## AgNSiO (space group Cmcm, No. 63)
rVV10 results
density of states within about 0.2 eV of the Fermi level: 0.379 states/eV per atom

## Sc-Pb compound Sc$_{5}$Pb$_{4}$ (space group C2/m, No. 12)
DFT (PBEsol) results
density of states within about 0.2 eV of the Fermi level: 0.769 states/eV per atom
shear modulus (Hill average): 34.04 GPa
Young's modulus (Hill average): 87.53 GPa
Poisson's ratio (Hill average): 0.286
longitudinal speed of sound in a polycrystal: 3.705 km/s
transverse speed of sound in a polycrystal: 2.029 km/s

## In$_{2}$Ga$_{2}$NSb$_{3}$ (space group P3m1, No. 156)
DFT (r2SCAN) results
density of states within about 0.2 eV of the Fermi level: 0.241 states/eV per atom

## LaSiBi$_{2}$ (space group P4/mmm, No. 123)
LDA (VWN) results
remark: doubtful
density of states within about 0.2 eV of the Fermi level: 0.691 states/eV per atom
mean Fermi velocity: 6.271 10⁵ m/s

## 1T-PtSe$_{2}$, +2.25% biaxial strain parallel to (0001)
rev-vdW-DF2 results
density of states within about 0.2 eV of the Fermi level: 0.290 states/eV per atom
mean Fermi velocity: 4.566 10⁵ m/s
energy relative to the unstrained cell: 11.17 meV/atom
mean in-plane stress, positive in tension: 3.842 GPa

## gold silver antimonide Au$_{5}$Ag$_{4}$Sb (space group P3m1, No. 156)
hybrid DFT (HSE06) results
density of states within about 0.2 eV of the Fermi level: 0.216 states/eV per atom

## Mg-Au-Cu compound Mg$_{2}$AuCu$_{3}$ (space group R-3m, No. 166)
TASK results
density of states within about 0.2 eV of the Fermi level: 0.376 states/eV per atom

## CN (space group P-6m2, No. 187)
DFT (PBEsol) results
density of states within about 0.2 eV of the Fermi level: 0.161 states/eV per atom
mean Fermi velocity: 12.72 10⁵ m/s
energy relative to the Pnnm structure: 2792 meV/atom

## Hf$_{4}$Ga$_{2}$GeC (space group P-3m1, No. 164), with the lattice vectors of Ti$_{4}$Ga$_{2}$GeC
DFT (PBEsol) results
density of states within about 0.2 eV of the Fermi level: 0.497 states/eV per atom

## Lu-Ni-Al compound LuNi$_{2}$Al$_{5}$ (space group Immm, No. 71)
DFT (PBEsol) results
density of states within about 0.2 eV of the Fermi level: 0.301 states/eV per atom

## Ta-Rh-Al compound TaRh$_{2}$Al$_{5}$ (space group I4/mmm, No. 139), pressurized to 6 GPa
vdW-DF3-opt1 results
density of states within about 0.2 eV of the Fermi level: 0.166 states/eV per atom

## LaIrSbO6 (space group P312), -4.5% biaxial strain in the (0001) plane
LDA (VWN) results
density of states within about 0.2 eV of the Fermi level: 0.651 states/eV per atom
spin polarisation near the Fermi level: -66.25 %
largest spin moment on one atom: 0.496 μB